{"compound": "CaTa4O11", "space_group": "P6322, #182", "method": "DFT-r2SCAN", "electronic permittivity by r2SCAN": 4.74}
{"compound": "CdZn3Se4", "space_group": "P-43m, #215", "system": "temperature: 300", "method": "DFT-PBEsol", "lattice thermal conductivity in its best direction at 300 K by the Boltzmann equation in PBEsol [W/(m K)]": 8.33, "mean lattice thermal conductivity with one isotope of each element at 300 K by the Boltzmann equation in PBEsol [W/(m K)]": 8.52, "share of the heat-carrying phonons' scattering that is by four-phonon collisions at 300 K by the Boltzmann equation in PBEsol [%]": 17.5, "free path beyond which half of the heat is carried at 300 K by the Boltzmann equation in PBEsol [nm]": 139.1, "lattice thermal conductivity along a at 300 K by the Boltzmann equation in PBEsol [W/(m K)]": 8.33, "lattice thermal conductivity along b at 300 K by the Boltzmann equation in PBEsol [W/(m K)]": 8.33}
{"compound": "In4As3P", "space_group": "P-43m, #215", "method": "r²SCAN+rVV10", "density [g/cm³]": 5.41, "energy above competing phases [meV/atom]": 3, "cohesive energy [eV/atom]": 3.26}
{"compound": "Ta2Fe3Ga (11-21)", "space_group": "P63/mmc, #194", "method": "DFT-r2SCAN", "surface energy [J/m2]": 2.69}
{"compound": "Y2Te3", "space_group": "Fddd, #70", "method": "Boltzmann equation in r²SCAN", "share of the lattice thermal conductivity that is tunnelling between modes at 300 K by the Boltzmann equation in r2SCAN [%]": 6.47, "ratio of the lattice thermal conductivity in r2SCAN at 300 K in the best direction to that in the worst": 1.1, "lattice thermal conductivity in r2SCAN at 300 K in the worst direction [W/(m K)]": 2.54, "mean width of the phonons, as a share of their frequency, in r2SCAN at 300 K [%]": 1.1, "mean lattice thermal conductivity at 300 K by the Boltzmann equation in r2SCAN [W/(m K)]": 2.64}
{"compound": "CdAlBiTe", "space_group": "Pca21, #29", "system": "temperature: 300, bands: hse06, carriers: electrons, doping: 19", "method": "strained cells' stresses (r²SCAN+rVV10)", "longitudinal modulus, as AMSET was given it [GPa]": 68}
{"compound": "Hf3N4", "space_group": "Pnma, #62", "method": "r²SCAN+rVV10", "shear modulus [GPa]": 111, "Young's modulus [GPa]": 287}
{"compound": "HfMn3", "space_group": "I4mm", "system": "double counting: fixed, bands: r2scan, kelvin: 600", "method": "r²SCAN+DMFT at 600 K with a fixed double counting, paramagnetic, with an assumed rate for phonons", "resistivity at 600 K by DMFT [μΩ cm]": 105, "Seebeck coefficient at 600 K by DMFT [μV/K]": 8}
{"compound": "Bi5Ir2O12", "space_group": "C2/m", "method": "r²SCAN+DMFT at 600 K, paramagnetic, with an assumed rate for phonons", "remark": "with mostly assumed scattering", "resistivity at 600 K by DMFT [μΩ cm]": 423, "Seebeck coefficient at 600 K by DMFT [μV/K]": 20.4}
{"compound": "CdAl4As4S", "space_group": "R3m, #160", "method": "DFT-r2SCAN", "volume [Å³/atom]": 23.6}
{"compound": "LaRhSn", "space_group": "P-62m", "method": "DFT-r2SCAN", "magnetic moment [μB/atom]": 0.00}
{"compound": "PbSnO4", "space_group": "I-4, #82", "method": "DFT-r2SCAN", "electronic permittivity by r2SCAN": 3.57}
{"compound": "AgMgGaSe3", "space_group": "Cc, #9", "method": "DFT-r2SCAN", "volume [Å³/atom]": 25.3}
{"compound": "Cu2Ga2Te3S", "space_group": "C2, #5", "method": "r²SCAN's bands fitted to HSE06's (with spin-orbit coupling)", "band gap of the bands used, in HSE06 with spin-orbit coupling [eV]": 1.30}
{"compound": "chalcopyrite CdSiAs2", "method": "HSEsol", "formation energy [eV/atom]": -0.19, "lab value": "formation enthalpy = -74.5 kJ/mol"}
{"compound": "ZnAlAsS", "space_group": "R3m", "method": "r²SCANh", "electronic permittivity": 6.47, "lowest optical vibration at Γ [cm⁻¹]": 75, "highest vibration at Γ, with the longitudinal shift [cm⁻¹]": 459}
{"compound": "UHfZr2C4", "space_group": "R3m, #160", "method": "DFT-r2SCAN", "density [g/cm³]": 9.90, "energy above competing phases [meV/atom]": 14, "cohesive energy [eV/atom]": 7.54, "states at Fermi level [per eV per atom]": 0.38}
{"compound": "BaCu2O2", "space_group": "I41/amd, #141", "method": "the Bethe-Salpeter equation for an X-ray absorption spectrum (on r²SCAN's bands)", "cross-section at the first peak of the O K edge by the Bethe-Salpeter equation [Mb]": 2.72}
{"compound": "BaAu3Cd2 (210)", "space_group": "Pnma, #62", "method": "DFT-r2SCAN", "surface energy [J/m2]": 0.70}
{"compound": "Si", "space_group": "Ia-3", "method": "Meep, on r²SCAN", "contrast of the mask's dense lines [%]": 91.3, "mask's difference in best focus between two pitches [nm]": 14.6}
{"compound": "Fe2Pd (211)", "space_group": "Fd-3m, #227", "method": "DFT-r2SCAN", "work function [eV]": 4.27}
{"compound": "Na2PtTe2", "space_group": "Cmc21", "method": "r²SCAN+rVV10 with the gap of HSE06, with independent particles", "film's extinction coefficient k at 365 nm": 1.57, "film's refractive index n at 365 nm": 2.78}
{"compound": "cubic BaTiO3", "method": "DFT-HSE06", "theoretical band gap [eV]": 3.26, "lab value": "band gap = 3.41 eV (thermal gap from high-temperature equilibrium conductivity (above 600 C), conductivity minimum vs PO2)"}
{"compound": "EuDyCuS3 (012)", "space_group": "Pnma, #62", "method": "r²SCAN+rVV10", "surface energy [J/m2]": 0.94}